Simulation summary

According to PBE0-D3(BJ) on r2SCAN+rVV10 geometries, the reaction In-O + HBr → In-Br + H-O of one molecule with one In-O bond in In2O3 in the amorphous state (one bond chosen for a low-lying TS, d(In–O) = 2.06 Å, ∠In–O–In = 119° and 122° from this bond, 5 O on the attacked In, 3 In on the leaving O) (remark: a learned potential made the glass; the molecule falls apart with no barrier; the attacked bond doesn't fully break) has a computed cell bandgap at the Γ point after the reaction of 2.48 eV.

According to PBE0-D3(BJ) on r2SCAN+rVV10 geometries, the reaction Al-O + HCl → Al-Cl + H-O of one molecule with one Al-O bond in Al2SiO5 in the amorphous state (attack at the Al of one AlO6 unit, 1.91 Å bond taken as typical, leaving O shared by 3 Al at 95° and 164° to this bond) (remark: a learned potential made the glass) has a computed HOMO–LUMO gap at Γ of the initial molecule-free cell of 6.51 eV.

At the PBE0-D3(BJ) on r2SCAN+rVV10 geometries level, the reaction Hf-O + HBr → Hf-Br + H-O of one molecule with one Hf-O bond in amorphous HfAl2O5 (at one 2.07 Å bond picked as typical, with the attacked Hf bonded to 7 O, and the leaving O to 1 Al and 2 Hf at angles of 109° and 114° to the bond) (remark: a learned potential made the glass) shows a computed HOMO–LUMO gap at Γ of the initial molecule-free cell of 6.57 eV.

At the PBE0-D3(BJ) on r2SCAN+rVV10 geometries level, the reaction Ti-O + HBr → Ti-Br + H-O of one molecule with one Ti-O bond in amorphous TiO2 (at one 2.08 Å bond picked for a low transition state and for a low product, with the attacked Ti bonded to 5 O, and the leaving O to 2 Ti at an angle of 143° to the bond) (remark: a learned potential made the glass) shows a computed HOMO–LUMO gap at Γ of the initial molecule-free cell of 4.97 eV.

At the PBE0-D3(BJ) on r2SCAN+rVV10 geometries level, the reaction S-S + CH3OH → S-OCH3 + H-S of one molecule with one S-S bond in amorphous GeS2 (at one 2.05 Å bond picked as typical, with the attacked S bonded to 1 S and 1 Ge, and the leaving S to 1 S and 1 Ge at an angle of 101° to the bond) (remark: a learned potential made the glass) shows a computed HOMO–LUMO gap at Γ of the initial molecule-free cell of 3.00 eV, a computed Γ-point electronic gap of the cell in the initial state (molecule in place, not yet reacted) of 2.99 eV and a computed cell bandgap at the Γ point after the reaction of 2.98 eV.

At the PBE0-D3(BJ) on r2SCAN+rVV10 geometries level, the reaction Zn-O + HCl → Zn-Cl + H-O of one molecule with one Zn-O bond in Zn2SiO4 in the amorphous state (one Zn–O bond (2.04 Å, chosen for a low saddle-point energy), Zn under attack 5-fold coordinated by O, leaving O shared by 1 Si and 2 Zn at 104° and 125° to the bond) (remark: a learned potential made the glass; the molecule falls apart with no barrier) shows a computed cell bandgap at the Γ point after the reaction of 4.81 eV.

According to r2SCAN+rVV10, the reaction Si-O + CH3OH → Si-OCH3 + H-O of one molecule with one Si-O bond in methyl-terminated OSG (SiCOH) with Me/Si = 1.0 (Si22C22O33H66 cell) (one site picked for a low-lying TS, d(Si–O) = 1.63 Å, ∠Si–O–Si = 132°, attacked Si bound to 3 O + 1 C, leaving O to 2 Si) (remark: the glass is a bond-switching model) has a computed HOMO–LUMO gap at Γ of the initial molecule-free cell of 5.89 eV, a computed Γ-point electronic gap of the cell in the initial state (molecule in place, not yet reacted) of 5.30 eV and a computed cell bandgap at the Γ point after the reaction of 5.97 eV.

According to PBE0-D3(BJ) on r2SCAN+rVV10 geometries, the reaction Si-O + NH3 → Si-NH2 + H-O of one molecule with one Si-O bond in ZrSiO4 in the amorphous state (one 1.68 Å bond screened for low product energy, nearest neighbours 4 O for the attacked Si and 1 Si plus 2 Zr for the leaving O, whose remaining bonds lie 101° and 129° from this one) (remark: a learned potential made the glass) has a computed HOMO–LUMO gap at Γ of the initial molecule-free cell of 6.17 eV, a computed Γ-point electronic gap of the cell in the initial state (molecule in place, not yet reacted) of 6.18 eV, a computed band gap Eg at Γ for the transition structure of 6.24 eV and a computed cell bandgap at the Γ point after the reaction of 6.32 eV.

According to PBE0-D3(BJ) on r2SCAN+rVV10 geometries, the reaction Zr-O + H2S → Zr-SH + H-O of one molecule with one Zr-O bond in ZrO2 in the amorphous state (at one 2.23 Å bond chosen for a low-lying TS, where the attacked Zr has 6 O neighbors and the leaving O has 4 Zr, at 96°, 100° and 121° to the bond) (remark: a learned potential made the glass) has a computed HOMO–LUMO gap at Γ of the initial molecule-free cell of 6.01 eV and a computed Γ-point electronic gap of the cell in the initial state (molecule in place, not yet reacted) of 5.39 eV.

At the r2SCAN+rVV10 level, the reaction Ge-Ge + NH3 → Ge-NH2 + H-Ge of one molecule with one Ge-Ge bond in amorphous GeSe (at one 2.6 Å bond picked as typical, with the attacked Ge bonded to 3 Se and 1 Ge, and the leaving Ge to 2 Se and 1 Ge at angles of 94° and 103° to the bond) (remark: a learned potential made the glass) shows a computed HOMO–LUMO gap at Γ of the initial molecule-free cell of 0.90 eV and a computed Γ-point electronic gap of the cell in the initial state (molecule in place, not yet reacted) of 0.94 eV.

At the PBE0-D3(BJ) on r2SCAN+rVV10 geometries level, the reaction Al-O + HCl → Al-Cl + H-O of one molecule with one Al-O bond in Al3O3N in the amorphous state (one representative 1.76 Å bond, attacked Al coordinated by 2 O and 2 N, leaving O by 3 Al at 93° and 137° to that bond) (remark: a learned potential made the glass) shows a computed HOMO–LUMO gap at Γ of the initial molecule-free cell of 5.47 eV and a computed Γ-point electronic gap of the cell in the initial state (molecule in place, not yet reacted) of 5.58 eV.

According to PBE0-D3(BJ) on r2SCAN+rVV10 geometries, the reaction Si-O + H2 → Si-H + H-O of one molecule with one Si-O bond in compacted amorphous SiO2 (one typical bond, r = 1.62 Å, θ(Si–O–Si) = 137°, nearest neighbors of attacked Si: 4 O, of leaving O: 2 Si) (remark: the glass is a bond-switching model) has a computed HOMO–LUMO gap at Γ of the initial molecule-free cell of 8.19 eV, a computed Γ-point electronic gap of the cell in the initial state (molecule in place, not yet reacted) of 8.23 eV, a computed band gap Eg at Γ for the transition structure of 6.94 eV and a computed cell bandgap at the Γ point after the reaction of 7.88 eV.

According to PBE0-D3(BJ) on r2SCAN+rVV10 geometries, the reaction B-C + CH3OH → B-OCH3 + H-C of one molecule with one B-C bond in Si28B24N54C8H10 model of amorphous SiBCN with 8 at.% hydrogen (for a single 1.53 Å bond selected for its low transition-state energy, attacked B coordinated by 2 N and 1 C, leaving C by 2 B and 2 Si at 86°, 113° and 129° to that bond) (remark: the glass is a bond-switching model; this glass's gap and easiest reactions may be those of defects) has a computed HOMO–LUMO gap at Γ of the initial molecule-free cell of 4.30 eV, a computed Γ-point electronic gap of the cell in the initial state (molecule in place, not yet reacted) of 4.33 eV, a computed band gap Eg at Γ for the transition structure of 4.33 eV and a computed cell bandgap at the Γ point after the reaction of 4.37 eV.

According to r2SCAN+rVV10, the reaction Si-O + HF → Si-F + H-O of one molecule with one Si-O bond in Na2Si2O5 in the amorphous state (one reaction site chosen for a low transition state: 1.57 Å bond, attacked Si 4-fold coordinated by O, leaving O linked to 1 Si and 3 Na, making angles of 99°, 101° and 116° with the bond) (remark: a learned potential made the glass) has a computed HOMO–LUMO gap at Γ of the initial molecule-free cell of 4.21 eV.

At the PBE0-D3(BJ) on r2SCAN+rVV10 geometries level, the reaction In-O + HCl → In-Cl + H-O of one molecule with one In-O bond in amorphous InGaZnO4 (at one 2.2 Å bond picked as typical, with the attacked In bonded to 5 O, and the leaving O to 2 Zn and 2 In at angles of 103°, 104° and 105° to the bond) (remark: a learned potential made the glass) shows a computed HOMO–LUMO gap at Γ of the initial molecule-free cell of 3.24 eV.

According to PBE0-D3(BJ) on r2SCAN+rVV10 geometries, the reaction Si-N + HBr → Si-Br + H-N of one molecule with one Si-N bond in amorphous Hf2Si2O5N2 (at one 1.78 Å bond picked for a low transition state, with the attacked Si bonded to 2 O and 2 N, and the leaving N to 1 Si and 3 Hf at angles of 98°, 112° and 136° to the bond) (remark: a learned potential made the glass) has a computed HOMO–LUMO gap at Γ of the initial molecule-free cell of 4.96 eV, a computed Γ-point electronic gap of the cell in the initial state (molecule in place, not yet reacted) of 4.97 eV and a computed cell bandgap at the Γ point after the reaction of 5.14 eV.